Q: What does r2SCAN meta-GGA give for the platinum iridium oxide Pt2IrO6 in No. 58?
A: The heat of formation is -0.71 eV atom⁻¹.

Q: What does r²SCAN+rVV10 give for chromium disulfide in No. 12?
A: The largest site-resolved magnetic moment is 2.76 μB, the magnetization is 0.00 T and the FM stabilisation energy against the most favourable competing order is -10.1 meV per magnetic atom.